According to DFT (r2SCAN), B2 ScRu(111) surface in Pm-3m (top layer Ru, then Sc) has a work function of 4.3 eV.
According to r2SCAN+rVV10, Sr₃Te₂Se(10-12) surface in P-3m1 (top layer Sr₃Te₂Se, then Sr₃Te₂Se, from the bulk band edges) has an ionization potential of 4.6 eV.
At the r2SCAN with HSE06 band edges level, a phosphorus monovacancy (V_P) in Ba₃(BO₃)P in P6₃/mmc (remark: further charges may be stable) shows a zero phonon line (electron capture at charge +2) of 1.38 eV, a relaxation energy (electron capture at charge +2) of 0.46 eV, a mean phonon energy (electron capture at charge +2) of 32 meV, a lower bound on the Huang Rhys factor (electron capture at charge +2) of 14.3, a classical barrier to nonradiative capture (electron capture at charge +2) of 0.46 eV and an emission peak if radiative (electron capture at charge +2) of 0.92 eV.
At the DFT (r2SCAN) level, ordered CoGa₀.₅Al₀.₅(001) surface in P4/mmm (top layer GaAl, then 2 Co) shows a work function of 4.1 eV.
According to PBE0, the potassium–hafnium complex (Kᵢ–Hf_Si) in quartz (silica) in P3₂21 has a binding energy (positive if they attract) (Hf_Si(0) + K_i(+1) → Hf_Si–K_i(+1)) of 0.27 eV.
According to hybrid DFT (HSE06), wurtzite-stannite Ag₂HgSnS₄(010) surface (top layer Ag₂S₂, then S, from the bulk band edges) has an electron affinity of 5.0 eV.
At the DD-RSH-CAM level, a sulfur monovacancy (V_S) in CuGa₂AsS₂ in I-4m2 shows a transition level above valence band (0/-1) of 0.83 eV and a transition level below conduction band (0/-1) of 0.66 eV.
According to DFT (r2SCAN), oxygen vacancy diffusion in tetragonal STO (+2 charge state) (remark: not checked against measurements) has a migration barrier (one hop, over the shortest distance, 2.77 Å) of 0.52 eV.
At the hybrid DFT (HSE06) level, zirconium-site niobium (Nb_Zr) in orthorhombic perovskite SZO in Pnma shows an emission width at 300 K (hole capture at charge 0) of 0.71 eV.
At the r2SCAN+rVV10 level, the (001) surface of BaAu2S2 in I41/amd (ending in half a plane of Au over BaS2) shows a computed gap at face of 1.05 eV.
At the r2SCAN with HSE06 band edges level, germanium-site aluminum (Al_Ge) in wurtzite-stannite Cu₂HgGeS₄ shows a transition level above valence band (0/-1) of 0.05 eV and a transition level below conduction band (0/-1) of 1.13 eV.
According to r2SCAN with HSE06 band edges, interstitial H in Na2Ba2UO2S4 in P-1 has a unpaired electrons (charge +1) of 0.00 and a unpaired electrons (charge 0) of 1.
According to r2SCAN+rVV10, SrBi₂Te₄(0001) surface in R-3m (top layer Te, then Bi) has a surface energy of 0.1 J/m².
According to DFT (r2SCAN), a neutral Sb vacancy in Mg4Pt15Sb in P4/mmm (Sb-rich) has a unrelaxed formation energy of 1.97 eV and a change of net moment of 0.0 μB.
At the DFT (r2SCAN) level, a neutral iron monovacancy (V_Fe) in Fe₅Si₂B in I4/mcm (Wyck. 4b, frac. coords. 0 0.5 0.25, Fe-rich environment) shows a unrelaxed formation energy of 1.40 eV and a change of net moment of 2.9 μB.
At the r2SCAN with HSE06 band edges level, nitrogen-site phosphorus (P_N) in Rb₂Pt(CN)₄ (rubidium tetracyanoplatinate) in Imma (8g site at (0.25, 0.53, 0.25)) shows a transition level above valence band (+1/0) of 0.66 eV and a transition level below conduction band (+1/0) of 2.83 eV.